Computed values

diamond cubic Si (No. 227), tantalum interstitial, charge +2, spin 3/2, about Td symmetry, nucleus: Ta with 10 Si at 2.49 to 2.79 Å, part of the defect and with the most spin; PBEsol on HSE06 geometries (remark: sensitive to the k-mesh); atomic spin population (Voronoi partitioning): 0.497 electrons
hydroxylated α-cristobalite SiO₂(101) (single silanols, 4.9 OH/nm²), Y atom (bonded to 15 C, and to O of the surface) of intact adsorbed YCp3, coverage 0.61 per nm²; r2SCAN ΔSCF on r2SCAN+rVV10 geometries (remark: not checked against measurements; less sure for a transition metal in a compound); core-level Y 3d5/2 binding-energy shift (relative to Y bonded to 15 C in gaseous YCp3): -0.53 eV; initial-state part of the Y 3d5/2 shift (relative to Y bonded to 15 C in gaseous YCp3): 0.03 eV; final-state (screening) part of the Y 3d5/2 shift (relative to Y bonded to 15 C in gaseous YCp3): -0.56 eV
0.5 ML O(3-fold hollow)/Mo(110)-(2×1), C atom (bonded to 3 H and C; one of 2 alike) of intact adsorbed ZnEt2, coverage 0.89 per nm²; r2SCAN ΔSCF on r2SCAN+rVV10 geometries (remark: its lab check passed, but had no case like this; at best metastable, as a reacted form is lower); E_B(C 1s) (E_F = 0, calibrated to one experimental line): 283.83 eV
the gas-phase reaction WCl4(NMe2)2 → WCl4(NMe2) + NMe2; a collision-limit estimate on r2SCAN-D4//PBE0-D3(BJ) (remark: not checked against measurements); log10 k_∞ (s⁻¹), upper bound, 200 °C: -2.5; log10 k_∞ (s⁻¹), upper bound, 300 °C: 1.5; log10 k_∞ (s⁻¹), upper bound, 400 °C: 4.2
pristine anatase TiO₂(101), ordered monolayer of the phosphonic acid C2H7O3P (R-PO(OH)2 → RPO3H* + H*, R = ethyl, H* on a surface anion), 3.45 molecules per nm², 2 per cell; rev-vdW-DF2; ⟨N_bonds⟩ (molecule–surface): 1.5 per molecule; average distance from the adsorbate's O to the surface Ti atoms it is bonded to: 2.00 Å
adsorbed OH on the Si-terminated (011) facet of PtSi (axes chosen so that b < a < c); r2SCAN+rVV10//rev-vdW-DF2 (remark: the same calculation in rev-vdW-DF2 missed its lab check); formation energy (reference species: H₂O(g), H₂(g)): -1.70 eV
gas-phase dissociative electron attachment e⁻ + HfMe(NMe2)2 → Hf(NMe2)2 + CH3⁻; B2GP-PLYP-D3(BJ)//ωB97X-D3(BJ) (remark: not checked against measurements); 0 K thermochemical limit for the reaction: 2.96 eV
(0001) surface of 4H-polytype SiC after F displaces 6.1 OH per nm² from an adlayer of one OH on each top Si, 0.98 nm² cell; r2SCAN+rVV10 (remark: on the hexagonally stacked one of this polytype's two terraces; the starting surface has a lower form); Q_Bader (mean, before modification) of surface Si that ends up bonded to 1 added F: 3.03 e; mean QTAIM (Bader) atomic charge of surface Si in the modified surface, 1 added F attached: 3.04 e; initial mean bond distance to back-bonded C neighbors, intact bonds, for surface Si that takes up 1 added F: 1.877 Å; post-modification average Si–C back-bond distance (unbroken bonds) at surface Si sites with 1 added F: 1.871 Å
cell of 16 MgO formula units in the NaCl structure with 1 Be substituting for Mg, (111) film at +1% biaxial strain, space group Cm, pseudocubic axes a ≤ b ≤ c, single domain at 0 K and fixed strain; PBEsol (remark: the same calculation in r2SCAN+rVV10 missed its lab check; r2SCAN+rVV10 misses the rise in permittivity seen in real (Be,Mg)O films); smallest principal value of the zero-frequency dielectric tensor: 10.5; middle principal value of the diagonalised static permittivity tensor: 10.6; maximum principal static relative permittivity: 11.2
amorphous HfO₂ surface at a coverage of 6.7 OH per nm², surface Hf atom (bonded to 5 O, and to O of the adsorbate; 3.1 Å below the adsorbate-free surface's top heavy atom) beside reacted CO2 (turned into CHO3 (with OH from the slab, on Hf)), coverage 0.84 per nm²; PBEsol ΔSCF on r2SCAN+rVV10 geometries (remark: its lab check passed, but had no case like this; one small patch, and a learned potential made the glass; its calibration, in a metal, may not carry over; other products may be lower; less sure for a transition metal in a compound); Hf 4f7/2 core-level binding energy (CLBE, from the surface's pre-adsorption vacuum level, aligned to one measured peak): 20.63 eV
gas-phase dissociative ionization e⁻ + BCl2(dmae) → BCl(dmae)⁺ + Cl + 2 e⁻, dmae: 2-dimethylaminoethoxo; B2GP-PLYP-D3(BJ)//ωB97X-D3(BJ) (remark: not checked against measurements); 0 K thermochemical limit for the reaction: 9.31 eV
a-InGaZnO₄ at a low density of 5.24 g/cm³, Ga atom (bonded to 4 O; 3.21 Å from the defect) at an O vacancy holding one H (charge -1; as H on metal; the missing O was bonded to 1 Ga and 2 Zn; nearest metals Zn at 1.6 Å, Ga at 1.7 Å, Zn at 2.1 Å, Zn at 2.8 Å and Zn at 3.7 Å); HSE06 on r2SCAN geometries (remark: such values missed their lab check; a learned potential made the glass; it may ionize in a larger cell; metals trap two of the electrons, and in HSE06 such forms are almost never as stable as charge +1); ⁷¹Ga quadrupolar coupling constant C_Q: -11.4 MHz
transition state of the gas-phase reaction MoOCl4 + SiCl(OSiH3)3 → Mo(OSi(OSiH3)3)Cl5, singlet path; second reactant: a molecular model of a chloride; surface modeled: silica; ωB97X-D3(BJ); imaginary frequency ν‡ (absolute value): 129 cm-1; Hirshfeld partial charge summed over the first reactant's atoms: 0.06 e
gas-phase dissociative ionization e⁻ + tBuNHNH2 → (CH3)3CNNH2 + H⁺ + 2 e⁻, parent molecule: tert-butylhydrazine; r2SCAN-D4//ωB97X-D3(BJ); 0 K thermochemical limit for the reaction: 16.74 eV
the gas-phase ligand exchange SiH3N(CH3)2 + SiH2I2 → SiH3I + SiH2IN(CH3)2; PW6B95-D3(BJ)//ωB97X-D3(BJ) (remark: not checked against measurements); 298 K reaction enthalpy: -22.0 kJ/mol
Mo at the Se site of a free-standing 2H-phase Janus MoSSe monolayer; rev-vdW-DF2 (remark: not checked against measurements); formation energy when neutral (from bcc Mo and solid Se): 4.89 eV
the gas-phase dissociative electron attachment e⁻ + Hacac → CH3C(O)CHC(CH2)OH + H⁻, parent molecule: acetylacetone (enol); r2SCAN-D4//ωB97X-D3(BJ) (remark: not checked against measurements); 0 K thermochemical limit for the reaction: 3.00 eV
W(110) (clean surface), C atom (bonded to 3 H and C) of intact adsorbed EtOH, coverage 0.88 per nm²; RPBE ΔSCF on r2SCAN+rVV10 geometries (remark: not checked against measurements); core-level C 1s binding-energy shift (relative to C bonded to 3 H and C in gaseous EtOH, after adding the adsorbate-free surface's work function): -0.77 eV
gas-phase abstraction from SiBr₄ by SiH₃ to form SiBr₃ and SiH₃Br; ωB97M-V//ωB97X-D3(BJ); Eckart κ(T) for the highest transition state at T = 100 °C: 1; Eckart κ(T) for the highest transition state at T = 200 °C: 1; Eckart κ(T) for the highest transition state at T = 300 °C: 1; Eckart κ(T) for the highest transition state at T = 400 °C: 1
zircon-type HfSiO₄, magnesium interstitial; HSE06; shortest Mg–O separation, defect charge +2: 1.90 Å; shortest Mg–O separation, defect charge 0: 1.86 Å
CCC/Al₃Ti(110) (Al-terminated); optB88-vdW//rev-vdW-DF2 (remark: the same calculation in rev-vdW-DF2 missed its lab check); formation energy (reference species: CH₄(g), H₂(g)): 3.96 eV
elementary step CH₃C(CH₃)C(CH₃)CH₃* + * → CH₃C(CH₂)C(CH₃)CH₃* + H* on RuAl(100) with Al termination; RPBE//rev-vdW-DF2 (remark: the reactant is unbound in this method, so this means little); reaction barrier measured from the adsorbed reactant: 0.98 eV
amorphous In-Ga-Zn oxide (In:Ga:Zn = 2:1:1), In atom (with a share of the trapped electrons; neighbours O at 2.08, 2.23, 2.24 and 2.28 Å; nearest metal In at 2.78 Å; 2.01 Å from the defect) at an O vacancy holding one H (charge -1; as H on metal; the missing O was bonded to 3 In and 1 Zn; nearest metals In at 2.0 Å, In at 2.1 Å, Zn at 2.3 Å, In at 2.5 Å and Zn at 3.3 Å); LAK ΔSCF on r2SCAN geometries (remark: not checked against measurements; a learned potential made the glass; it may ionize in a larger cell; metals trap two of the electrons, and in HSE06 such forms are almost never as stable as charge +1; includes a lasting rearrangement of the glass; without the cell's charged background, about 0.2 eV higher per unit of positive charge); In 3d BE shift vs. mean In BE of the defect-free film: -0.43 eV
TaSi₂ (No. 180), suspended (0001)-oriented film, 0.44 nm in thickness,, 2 atomic layers; PBEsol on rescaled r2SCAN geometries (remark: not checked against measurements); energy ΔE above the bulk crystalline phase (T = 0 K): 0.985 eV/atom; surface excess energy based on nominal area at 0 K: 2.40 J/m^2
the reaction Rh(EtCp)(CO)2* + O* → Rh(EtCp)(CO)* + CO2* on Rh(111); harmonic transition-state theory on r2SCAN+rVV10//rev-vdW-DF2 (remark: the same calculation in rev-vdW-DF2 missed its lab check on barriers; the slab's lower magnetic state isn't used); base-10 logarithm of the per-site forward rate constant in s⁻¹ at 200 °C and unit coverages: -2.0; base-10 logarithm of the per-site forward rate constant in s⁻¹ at 300 °C and unit coverages: 0.6; base-10 logarithm of the per-site forward rate constant in s⁻¹ at 400 °C and unit coverages: 2.4; log10(k_rev/s⁻¹) at 300 °C, per site at unit coverages: 3.1
one Al adatom on TiN(111) fully covered with NH at the bulk-continuation N sites; r2SCAN+rVV10 (remark: an idealized termination); d_min(adatom–N) at the lowest-energy adsorption site: 1.95 Å; vertical adatom height in the most favourable adsorption site, referenced to the clean surface's outermost atom: 0.17 Å; QTAIM (Bader) charge at the minimum-energy site: 1.45 e; magnitude of the Hirshfeld atomic spin population N↑ − N↓ of the adatom at the minimum-energy site: 0.32 μB
HfCoAs (Pnma), r2SCAN structure, axes b < a < c; r2SCAN + Boltzmann transport with a constant mean free path (remark: not checked against measurements; its Fermi surface is small, so slight doping could change this greatly); orbital contribution to the transverse MR ratio (3-axis avg., B·λ = 100 T·nm): 5.1 %; orbital contribution to the transverse MR ratio (3-axis avg., B·λ = 1000 T·nm): 180 %; longitudinal orbital magnetoresistance Δρ/ρ at Bℓ = 100 T nm, averaged over three axes: 0.72 %; longitudinal orbital magnetoresistance Δρ/ρ at Bℓ = 1000 T nm, averaged over three axes: 9.9 %
dissociative electron attachment to gas-phase WH₂Cl yielding WH₂⁻ + Cl; B2GP-PLYP-D3(BJ)//ωB97X-D3(BJ) (remark: not checked against measurements); 0 K thermochemical limit for the reaction: 3.89 eV
Al₂Ti (No. 65), Ti_Al-V_Al pair, with the a axis shorter than b; r²SCAN (remark: this method missed its lab check on diffusion in compounds; uses lower magnetic states in which it wasn't relaxed); effective energy of formation of the defect at 300 °C, stoichiometric crystal: 2.82 eV
cubic Sc₂O₃, substitutional nitrogen impurity at the oxygen site, in its lowest form at each charge; DD-r2SCAN (remark: not checked against measurements); charge-state transition level (0/-) referenced to the VBM: 2.85 eV; pressure dependence of the (0/-1) level above E_V, d(E_T − E_V)/dP: 5 meV/GPa; pressure coefficient of the depth of the (0/-1) charge transition level below the conduction band edge: 3 meV/GPa
AlH(CH₃)Br(ads) → Al(CH₃)Br(ads) + H(ads) on Al₃Sc(111) with mixed Al/Sc termination; optB88-vdW//rev-vdW-DF2 (remark: this method puts whole depositions too far uphill); reaction energy with each species adsorbed separately: -0.37 eV
ZnTe (No. 216), screw-oriented perfect dislocation, Burgers vector 1/2⟨110⟩, line along ⟨110⟩, core structure: shuffle set, in the middle of a six-membered ring, dipole array with cores 21 Å apart; dielectric-dependent r2SCAN hybrid on r2SCAN geometries (remark: the same calculation in r2SCAN missed its lab check); E_core − E_core(lowest structure in r2SCAN): 0.011 eV/Å